DFT results

r2SCAN on r2SCAN+rVV10 geometries predicts that a surface Ru atom (bonded to 9 Ru, and to F of the adsorbate; level with the adsorbate-free surface's top heavy atom; one of 9 alike) beside reacted SF6 (split into F3S (on Ru) and 3 × F (on Ru)) on bare Ru(0001) (coverage 0.99 per nm²) (remark: other products may be lower) has a Bader charge of Ru (ground state) of 0.15 e, a Bader charge of Ru (with the core hole, counting its charge) of -0.14 e and a range of the initial-state Ru 3d5/2 shifts over the like atoms (highest less lowest) of 0.05 eV.